According to rev-vdW-DF2, CH<sub>3</sub>N(CH<sub>3</sub>)CHCH(CH<sub>3</sub>)O on Ni/Si-terminated NiSi(111) has a nearest surface Si distance from adsorbate O of 1.67 Å, a nearest surface Si distance from adsorbate C of 2.00 Å, a nearest surface Si distance from adsorbate N of 2.06 Å, a d<sub>max</sub>(C-C) within the adsorbate of 1.53 Å, a length of the C–O bond in the adsorbed state of 1.43 Å and a r<sub>max</sub>(C–N), adsorbate-internal bonds of 1.54 Å.

At the rev-vdW-DF2 level, MoO2(acac)2 adsorbed on Mo(110) precovered with 11.4 Si per nm² (1.75 nm² cell, acac: acetylacetonate) shows a nearest surface Si distance from adsorbate O of 1.64 Å, a d<sub>max</sub>(C-C) within the adsorbate of 1.50 Å, a r<sub>max</sub>(Mo–O), adsorbate-internal bonds of 2.03 Å and a r<sub>max</sub>(C–O), adsorbate-internal bonds of 1.30 Å.

At the rev-vdW-DF2 level, O<sub>2</sub> on Co/Si-terminated CoSi<sub>2</sub>(110) shows a nearest surface Si distance from adsorbate O of 1.71 Å and an intramolecular O–O bond length of the adsorbed species of 1.50 Å.

At the rev-vdW-DF2 level, CH<sub>3</sub>OH adspecies on the Si-terminated (011) surface of PtSi (cell axes b < a < c) shows a nearest surface Si distance from adsorbate O of 1.90 Å, a r<sub>max</sub>(C–H), adsorbate-internal bonds of 1.10 Å, a length of the C–O bond in the adsorbed state of 1.48 Å and a length of the O–H bond in the adsorbed state of 0.99 Å.

According to rev-vdW-DF2, O(ads) as an atomic adsorbate on Si-terminated NbSi<sub>2</sub>(10-12) (remark: the surface itself rearranges) has a nearest surface Si distance from adsorbate O of 1.72 Å and a nearest surface Nb distance from adsorbate O of 2.11 Å.

According to rev-vdW-DF2, SiH2OC(CH3)(CHC(CH3)(O)) adsorbed on Si-terminated NiSi2(111) has a nearest surface Si distance from adsorbate O of 1.69 Å, a nearest surface Si distance from adsorbate C of 2.01 Å, a minimum Si-Si bond length between adsorbate and surface of 2.37 Å, a d<sub>max</sub>(C-C) within the adsorbate of 1.53 Å, a r<sub>max</sub>(C–O), adsorbate-internal bonds of 1.43 Å and a length of the O–Si bond in the adsorbed state of 1.66 Å.

According to rev-vdW-DF2, CH<sub>3</sub>C(O)CHC(CH<sub>2</sub>)O on Si-precovered Rh(111) (15.9 Si/nm²) (surface cell area 1.57 nm²) has a nearest surface Si distance from adsorbate O of 1.68 Å, a nearest surface Si distance from adsorbate C of 1.95 Å, a d<sub>max</sub>(C-C) within the adsorbate of 1.55 Å and a r<sub>max</sub>(C–O), adsorbate-internal bonds of 1.45 Å.

According to r²SCAN+rVV10, Si(OEt)4 adsorbed on bare Si(100), with buckled dimers (p(2×2)) (0.85 intact molecules per nm²) (remark: at best metastable, as a reacted form is lower in r2SCAN+rVV10) has a minimum O-Si distance between adsorbate O and surface Si of 1.87 Å, a largest change in Si–O bond distance upon adsorption of 0.096 Å, a largest change in C–O bond distance upon adsorption of 0.074 Å and a largest change in d(C–C) from the free to the adsorbed molecule of -0.012 Å.

According to rev-vdW-DF2, CO<sub>2</sub> surface species on an MoSi<sub>2</sub>(112) slab (tetragonal, Si-terminated) has a nearest surface Si distance from adsorbate O of 1.80 Å, a nearest surface Mo distance from adsorbate C of 2.14 Å, a nearest surface Si distance from adsorbate C of 2.32 Å and a r<sub>max</sub>(O–C), adsorbate-internal bonds of 1.34 Å.

At the rev-vdW-DF2 level, SiI2OC(CH3)(CHC(CH3)(O)) adsorbed on Si-terminated MnP-type RhSi(011) (axes b < a < c) shows a nearest surface Si distance from adsorbate O of 1.72 Å, a nearest surface Si distance from adsorbate C of 1.96 Å, a nearest surface Rh distance from adsorbate Si of 2.28 Å, a nearest surface Rh distance from adsorbate I of 2.83 Å, a d<sub>max</sub>(C-C) within the adsorbate of 1.52 Å and a r<sub>max</sub>(C–O), adsorbate-internal bonds of 1.45 Å.

At the rev-vdW-DF2 level, OSiO on Co/Si-terminated CoSi(100) shows a nearest surface Si distance from adsorbate O of 1.76 Å, a nearest surface Co distance from adsorbate Si of 2.27 Å, a minimum Si-Si bond length between adsorbate and surface of 2.44 Å and a r<sub>max</sub>(O–Si), adsorbate-internal bonds of 1.73 Å.

According to rev-vdW-DF2, atomic O adsorbed on Ru/Si-terminated CsCl-type RuSi(110) has a nearest surface Si distance from adsorbate O of 1.66 Å and a nearest surface Ru distance from adsorbate O of 2.16 Å.